Simulation summary

With the study of doping limits (r2SCAN, against HSE06's band edges), we obtain for As4 Ba2 Si1 Sn1 (C2/c) an n-type doping limit (E_CBM − EF) of 0.36 eV. Calculations on Cu2Si2O5 (Ccc2) with the study of doping limits (r2SCAN, against HSE06's band edges) yield an n-type doping limit (E_CBM − EF) of 1.91 eV.